G0W0@r2SCAN predicts that Sb2O2(SO4) (space group C2) has a computed excess of the least direct gap over the band gap by G0W0, before the exciton of 0.40 eV.